Calculated properties

When Mo(cyclo[CCHCHCHCHCH]) adsorbed on Mo(111) is calculated with RPBE//rev-vdW-DF2 (remark: the same calculation in rev-vdW-DF2 missed its lab check), the formation energy (against Mo(s), CH4(g) and H2(g)) is 6.62 eV.
When COH adsorbed on Ru(10-11) is calculated with r²SCAN+rVV10//rev-vdW-DF2 (remark: the same calculation in rev-vdW-DF2 missed its lab check), the formation energy (against CH4(g), H2O(g) and H2(g)) is 0.54 eV.